Calculated properties

baddeleyite-type hafnium(IV) oxide, C–S complex (C_O–S_O), charge -1, spin 1/2, on the O site with 4 Hf at a mean 2.20 Å and the O site with 3 Hf at a mean 2.08 Å, about C1 symmetry, nucleus: Hf with 6 O at 2.10 to 2.23 Å, 1 C at 2.20 Å and 1 S at 3.02 Å, 2.2 Å from the atom with the most spin / HSE06 (remark: this charge is never the stable one; the isotropic part lacks core polarization) / Hf-177 isotropic HFCC: -7.66 MHz / ¹⁷⁷Hf dipolar HFC A_dip (A∥ = A_iso + 2A_dip): 0.93 MHz